Calculated properties

Q: What does PET-MAD-S 1.6 (machine-learned potential) give for Zn6CN2Te (Pmn21)?
A: The shear modulus (Hill average) is 17.09 GPa, the Young's modulus (Hill average) is 41.18 GPa, the Poisson's ratio (Hill average) is 0.205, the longitudinal speed of sound in a polycrystal is 3.013 km/s, the transverse speed of sound in a polycrystal is 1.836 km/s and the elastic Debye temperature is 228.9 K.